Simulation summary

Pt4Pd2Si3 [Amm2], +3.38% shear strain between [010] and [100] / GGA-PBE / density of states within about 0.2 eV of the Fermi level: 0.232 states/eV per atom / energy relative to the unstrained cell: 4.304 meV/atom / shear stress: 2.779 GPa